{"compound": "MnPd8Sb2", "space_group": "Imm2", "method": "DFT (r2SCAN)", "energy of formation [eV/atom]": -0.4}
{"compound": "Ir2 Mg5", "space_group": "P6₃/mmc", "method": "DFT (r2SCAN)", "calculated band gap with spin-orbit coupling [eV]": 0.00}
{"compound": "Mg1 Ni4 Zr1", "space_group": "F4̄3m", "method": "DFT (r2SCAN)", "electrons per atom (filled shells, Zr 4d)": 3.4, "band centre from the Fermi level (filled shells, Zr 4d) [eV]": -2.77, "electrons per atom (filled shells, Ni 3d)": 8.9, "band centre from the Fermi level (filled shells, Ni 3d) [eV]": -2.14}
{"compound": "Ga1 Ni1 Rh3", "space_group": "Cmcm", "method": "DFT (r2SCAN)", "elastic constant (C11) [GPa]": 327, "elastic constant (C12) [GPa]": 207, "elastic constant (C13) [GPa]": 154, "elastic constant (C22) [GPa]": 263, "elastic constant (C23) [GPa]": 208, "elastic constant (C33) [GPa]": 330}
{"compound": "Au1 Pd3 Si4 Y2", "space_group": "P4̄m2", "method": "DFT (r2SCAN)", "interband ε2 (3 eV)": 9.8, "interband ε2 (5 eV)": 7.3}
{"compound": "La6CoIr2Au", "space_group": "R3", "method": "DFT (r2SCAN)", "volume [Å³/atom]": 30}
{"compound": "Sr2InSbO6", "space_group": "Fm-3m", "measured": "density = 6.34 g/cm³ (cubic)", "method": "DFT (r2SCAN)", "energy above hull [meV/atom]": 40, "cohesive energy [eV/atom]": 4.94, "density [g/cm³]": 6.24, "formation energy with spin-orbit coupling [eV/atom]": -2.378}
{"compound": "Al3 Ir1 Ti2", "space_group": "P6₃/mmc", "method": "DFT (r2SCAN)", "permittivity at 633 nm (ε1)": -1.6, "permittivity at 633 nm (ε2)": 26}
{"compound": "CaSb₄O₄(SO₄)₂(OH)₂·2H₂O", "space_group": "C2/c", "method": "r²SCAN+rVV10", "elastic constant (C11) [GPa]": 83.8, "elastic constant (C12) [GPa]": 13.9, "elastic constant (C13) [GPa]": 50.7, "elastic constant (C22) [GPa]": 78.4, "elastic constant (C23) [GPa]": 23.2, "elastic constant (C33) [GPa]": 109}
{"compound": "Cl6 Cs1 In1 Nb1", "space_group": "C2/c", "method": "r²SCAN+rVV10", "electron mass (at 4° from the normal to the bc plane) [m_e]": 2.5, "electron mass (at 4° from c) [m_e]": 12, "electron mass (along b) [m_e]": 25}
{"compound": "O8 Pu1 Sc2 Tl1", "space_group": "Cmmm", "method": "r²SCAN shifted to the HSE06 gap", "refractive index at long wavelengths": 2.33, "electronic permittivity": 5.43, "refractive index at 589 nm": 2.49, "birefringence at long wavelengths": 0.155, "birefringence at 589 nm": 0.197, "onset of direct absorption at 1 per μm [eV]": 2.84}
{"compound": "Rb3AgS2", "space_group": "Ibam", "method": "r²SCAN+rVV10", "electron mass (along a) [m_e]": 0.40, "electron mass (along b) [m_e]": 0.47, "electron mass (along c) [m_e]": 0.52}